pyrite-type GeN2 (space group Pa-3), -0.5% biaxial strain in the (001) plane; r2SCAN; volume: 8.5 Å³ per atom
Nb₂TaIrO₈ (space group #44); PET-OMat-S (machine-learned potential); shear modulus (Hill average): 90.24 GPa; Young's modulus (Hill average): 239.4 GPa; Poisson's ratio (Hill average): 0.326; longitudinal speed of sound in a polycrystal: 6.639 km/s; transverse speed of sound in a polycrystal: 3.370 km/s; elastic Debye temperature: 491.7 K
Pb₄SnSe₃Te₂ (space group #107), +2% equibiaxial strain in (001); sX-LDA; calculated band gap: 0.58 eV
NaTiSe₄ (space group #14), +1% equibiaxial strain in (010); PBEsol; lowest optical phonon at the zone centre (negative if imaginary): 31.35 cm⁻¹
Fe₃Sn (space group #194), +0.5% equibiaxial strain in (101̄0); HSEsol; density of states within about 0.2 eV of the Fermi level: 0.314 states/eV per atom; spin polarisation near the Fermi level: -21.76 %; largest spin moment on one atom: 3.016 μB; vs observed: unstrained Fe3Sn (D0_19, P63/mmc): ordered moment = 2.27 μB (for Fe, 77 K)
epsilon-tellurium tetraiodide, +1.2% equibiaxial strain in (001); SevenNet-0+D3(BJ) (machine-learned potential); energy relative to the unstrained cell: 0.550 meV/atom; mean in-plane stress, positive in tension: 0.162 GPa
Ag₁₂NiIn₃ (space group #123), ε_[001] = +2.4%, uniaxial; MACE-MPA-0 (machine-learned potential); volume: 18.4 Å³ per atom
HfCrNi₆ (space group #25); PET-OMat-S (machine-learned potential); formation energy: -0.23 eV per atom